Computed values

With DFT (PBEsol), we obtain for BaSr8As6 (space group R-3) a lowest optical-branch frequency at the BZ center (negative for an imaginary mode) of 49.69 cm^-1.
With r²SCAN+rVV10, we obtain for GeSe (germanium monoselenide) (space group Cmcm) a lowest optical-branch frequency at the BZ center (negative for an imaginary mode) of 18.39 cm^-1.
Calculations on MgMn4Sn (space group F-43m) with DFT (r2SCAN) yield a lowest optical-branch frequency at the BZ center (negative for an imaginary mode) of 121.7 cm^-1.
Calculations on TiCr5 (space group C2/m) ((010) in-plane biaxial strain of -1.6%) with hybrid DFT (HSE06) yield a lowest optical-branch frequency at the BZ center (negative for an imaginary mode) of 208.1 cm^-1.
Calculations on CrFeCoSi (space group F-43m) with MACE-MPA-0 (machine-learned potential) yield a lowest optical-branch frequency at the BZ center (negative for an imaginary mode) of 182.5 cm^-1.
Calculations on rhombohedral Sb (space group R-3m) (-1% biaxial strain in the (11-20) plane) with DFT (LDA) yield a lowest optical-branch frequency at the BZ center (negative for an imaginary mode) of 93.37 cm^-1.
Calculations on FePt2In (space group P4/mmm) with hybrid DFT (HSE06) (remark: not the ground state) yield a lowest optical-branch frequency at the BZ center (negative for an imaginary mode) of 33.60 cm^-1.
With DFT (PBEsol), we obtain for CsSbCl6 (cesium hexachloroantimonate(V)) (space group R-3) a lowest optical-branch frequency at the BZ center (negative for an imaginary mode) of 33.73 cm^-1.
Calculations on Mg3NSb (space group Pm-3m) (P = 6 GPa) with DFT (PBEsol) yield a lowest optical-branch frequency at the BZ center (negative for an imaginary mode) of 173.4 cm^-1, an average κL at 300 K of 11.11 W m⁻¹ K⁻¹ and a mean κ_lat of the monoisotopic crystal at T = 300 K of 11.50 W m⁻¹ K⁻¹.
Calculations on NbV2Mo3 (space group C2/m) with PET-OMAD-S (machine-learned potential) yield a lowest optical-branch frequency at the BZ center (negative for an imaginary mode) of 169.9 cm^-1.
Calculations on Sc2GeS4 (space group R-3m) with MACE-MPA-0+D3(BJ) (machine-learned potential) yield a lowest optical-branch frequency at the BZ center (negative for an imaginary mode) of 23.44 cm^-1.
With MACE-MPA-0 (machine-learned potential), we obtain for NaRhGa (space group P4/nmm) a lowest optical-branch frequency at the BZ center (negative for an imaginary mode) of 88.53 cm^-1.
With hybrid DFT (HSE06), we obtain for Ba2Te2SeS (space group P1) a lowest optical-branch frequency at the BZ center (negative for an imaginary mode) of 33.04 cm^-1.
With DFT (r2SCAN), we obtain for Ba4PbO5 (space group I4) (+3% biaxial strain in the (001) plane) a lowest optical-branch frequency at the BZ center (negative for an imaginary mode) of -100.5 cm^-1, a mean clamped-ion dielectric constant of 4.469, a static refractive index n(0) averaged over directions of 2.114 and an optical birefringence (extraordinary minus ordinary) of -0.033.
Calculations on Mn3Pb (space group Fm-3m) with DFT (r2SCAN) (remark: not the ground state) yield a lowest optical-branch frequency at the BZ center (negative for an imaginary mode) of 115.7 cm^-1.
With rev-vdW-DF2, we obtain for GeSiC2 (space group P-6m2) (at 4.5 GPa) a lowest optical-branch frequency at the BZ center (negative for an imaginary mode) of 59.50 cm^-1, an average κL at 300 K of 29.89 W m⁻¹ K⁻¹, a lattice thermal conductivity perpendicular to the c axis at 300 K of 43.15 W m⁻¹ K⁻¹, a c-axis κ_lat at 300 K of 3.373 W m⁻¹ K⁻¹ and a mean κ_lat of the monoisotopic crystal at T = 300 K of 31.06 W m⁻¹ K⁻¹.
With MACE-MPA-0 (machine-learned potential), we obtain for NaCd2AlS4 (space group I-42m) (at the lattice parameters of NaMg2AlS4) a lowest optical-branch frequency at the BZ center (negative for an imaginary mode) of 49.34 cm^-1.
Calculations on Zn5Sn3Se8 (space group R-3m) with DFT (PBEsol) yield a lowest optical-branch frequency at the BZ center (negative for an imaginary mode) of 19.93 cm^-1.
With DFT (r2SCAN), we obtain for TiNb2C2 (space group Immm) a lowest optical-branch frequency at the BZ center (negative for an imaginary mode) of 200.0 cm^-1.
With DFT (PBEsol), we obtain for V5Cu (space group Cmmm) a lowest optical-branch frequency at the BZ center (negative for an imaginary mode) of 154.8 cm^-1.
Calculations on AuAl3P4 (space group P3m1) with SG4 yield a lowest optical-branch frequency at the BZ center (negative for an imaginary mode) of 46.14 cm^-1.
With DFT (PBEsol), we obtain for Ag2HgSiSe3Te (space group Cm) ((001) in-plane biaxial strain of +0.75%) a lowest optical-branch frequency at the BZ center (negative for an imaginary mode) of 15.27 cm^-1.
With DFT (r2SCAN), we obtain for KNaSn2Bi2 (space group P4mm) a lowest optical-branch frequency at the BZ center (negative for an imaginary mode) of 38.87 cm^-1.
With rVV10, we obtain for In2ZrCl6 (space group P-3m1) a lowest optical-branch frequency at the BZ center (negative for an imaginary mode) of -38.42 cm^-1.